low-density a-InGaZnO4 (ρ = 4.75 g/cm³), O atom (neighbours Ga at 1.83 Å (which has 3 O), In at 2.13 Å (5 O), In at 2.15 Å (6 O); 2.91 Å from the defect) at an O vacancy (charge +1; the missing O was bonded to 2 Ga and 1 Zn; nearest metals Ga at 1.7 Å, Ga at 1.9 Å, Zn at 2.3 Å, Ga at 3.6 Å and In at 3.8 Å)
functional: DFT-r2SCAN
remark: not checked against measurements; a learned potential made the glass; this form is never the stable one in HSE06
Fermi contact coupling A_iso of ¹⁷O: -36.5 MHz
¹⁷O HFC tensor principal value of least magnitude: -23.7 MHz
¹⁷O hyperfine coupling Ayy (intermediate-magnitude principal value): -23.9 MHz
¹⁷O HFC tensor principal value of greatest magnitude: -62.0 MHz